Interstitial B in diamond-cubic Ge (space group Fd-3m) (charge -1) was studied in DFT-PBEsol (remark: rough, as its electronic state depends on the k-points), where its distance between B and its nearest Ge neighbour equals 2.06 Å, its d(B–Ge) for the 2nd closest Ge atom equals 2.06 Å and its B–Ge distance (3rd to 4th nearest Ge atoms) equals 2.15 Å.